DFT results

The (10-10) face of Mn<sub>2</sub>Fe<sub>3</sub>Al<sub>4</sub> intermetallic (space group P-3m1) (7.1 Å film) was studied in HSE06, where its net spin moment equals 1.59 μB/atom. Within r2SCAN, the (100) face of VCo<sub>4</sub>Ga<sub>3</sub> intermetallic (space group I4/mmm) (10.0 Å film) (remark: doubtful: the cell isn't fully relaxed) is found to have a net spin moment of 0.38 μB/atom. Within PBEsol, the (110) surface of Ru2CoNi2Al5 (space group P4/mmm) (8.3 Å film) is found to have a net spin moment of 0.00 μB/atom. Within PBEsol, the (110) face of CrIr<sub>5</sub> intermetallic (space group Amm2) (3.4 Å film) is found to have a net spin moment of 0.15 μB/atom. Rh<sub>2</sub>AgAuP<sub>4</sub>O<sub>16</sub> (space group C2/m) was studied in r2SCAN, where its net spin moment equals 0.04 μB/atom. Within HISS, the (100) face of rubidium manganese mercury chloride (Rb<sub>2</sub>MnHgCl<sub>6</sub>) (space group Fm-3m) (10.8 Å film) (remark: not the ground state) is found to have a net spin moment of 0.50 μB/atom. Within optB88-vdW, a sheet of Ag2CrBr6 (space group R-3) (1 layer) (remark: doubtful: the smearing may have much effect on the result) is found to have a net spin moment of 0.30 μB/atom. Within HSE06, gadolinium tantalum niobium oxide (Gd<sub>2</sub>TaNbO<sub>8</sub>) (space group P2) is found to have a net spin moment of 1.17 μB/atom. Within PBEsol, a (100) slab of Ta<sub>4</sub>Rh<sub>5</sub> intermetallic (about 8 Å thick ({110} on the underlying cubic axes), with Co for the outermost Rh) (remark: doubtful) is found to have a net spin moment of 0.00 μB/atom. The (100) face of uranium copper antimonide (UCuSb<sub>2</sub>) (space group P4/nmm) (4.3 Å film) was studied in r2SCAN, where its net spin moment equals 0.57 μB/atom. Within PBEsol, a (001) slab of Au<sub>3</sub>Ag<sub>6</sub>In<sub>2</sub> intermetallic (about 10 Å thick (on the ordered crystal's own axes), with Co for the outermost Ag) is found to have a net spin moment of 0.26 μB/atom. iron cobalt silicide (FeCoSi) (space group P-62m) was studied in PBEsol, where its net spin moment equals 0.90 μB/atom. A (100) slab of Pt<sub>4</sub>NiCu<sub>5</sub> intermetallic (about 13 Å thick (on the ordered crystal's own axes), with Co for the outermost Cu) was studied in BLYP, where its net spin moment equals 0.35 μB/atom. The (010) surface of FeIr5 (space group Cm) (6.8 Å film) was studied in LDA, where its net spin moment equals 0.51 μB/atom. Co<sub>3</sub>PdFe intermetallic (space group Cmcm) was studied in PBEsol, where its net spin moment equals 1.58 μB/atom. Within HSE06, the (101) face of NiAu intermetallic (space group P4/nmm) (10.4 Å film) (remark: doubtful: the cells may be in different spin or electronic states, so their differences needn't come from the stated change) is found to have a net spin moment of 0.47 μB/atom. The (11-20) surface of FePd3 (space group R-3m) (6.8 Å film) was studied in r2SCAN, where its net spin moment equals 1.06 μB/atom. The (110) face of HfVAu<sub>4</sub> intermetallic (space group P4/mmm) (9.8 Å film) was studied in HSE06, where its net spin moment equals 0.40 μB/atom. Within PBEsol, the (110) face of rubidium chromium hydride (Rb<sub>3</sub>CrH<sub>6</sub>) (space group Fm-3m) (9.3 Å film) is found to have a net spin moment of 0.30 μB/atom. The (010) face of CoCu<sub>3</sub> intermetallic (space group C2/m) (4.9 Å film) was studied in WC, where its net spin moment equals 0.42 μB/atom. The (001) face of dicesium plutonyl tetrachloride (Cs<sub>2</sub>PuO<sub>2</sub>Cl<sub>4</sub>) (space group C2/m) (5.9 Å film) was studied in r2SCAN, where its net spin moment equals 0.22 μB/atom. Within PBEsol+U, the (10-10) surface of K2UF6 (space group P-62m) (5.7 Å film) is found to have a net spin moment of 0.22 μB/atom. The (110) face of Pd<sub>2</sub>Ni intermetallic (space group Immm) (10.8 Å film) was studied in r²SCAN+rVV10, where its net spin moment equals 0.55 μB/atom. Within HSE06, Mg3Ni2O6 (space group I4/mmm) is found to have a net spin moment of 0.18 μB/atom. Within r2SCAN, SrRh2O6 (space group P-31m) is found to have a net spin moment of 0.44 μB/atom. Within HISS, the (110) face of NbMnIrAl intermetallic (space group F-43m) (6.4 Å film) is found to have a net spin moment of 0.67 μB/atom. Within r2SCAN, the (001) face of CrRu<sub>2</sub> intermetallic (space group C2/m) (6.0 Å film) (remark: doubtful) is found to have a net spin moment of 0.55 μB/atom. Within BEEF-vdW, NdRh2P2 (space group P4/nmm) is found to have a net spin moment of 0.69 μB/atom. Within PBEsol, VCl3 (space group P-31m) is found to have a net spin moment of 0.50 μB/atom. LiCe<sub>2</sub>O<sub>3</sub>H (space group Immm) was studied in BEEF-vdW, where its net spin moment equals 0.26 μB/atom. Within r²SCAN+SOC, a (0001) slab of dihafnium selenide (Hf<sub>2</sub>Se) (about 12 Å thick, with Ti for the outermost Hf) is found to have a net spin moment of 0.37 μB/atom. Within PBEsol, the (100) face of U<sub>2</sub>Pt<sub>2</sub>In intermetallic (space group P4<sub>2</sub>/mnm) (14.8 Å film) (remark: doubtful) is found to have a net spin moment of 0.57 μB/atom.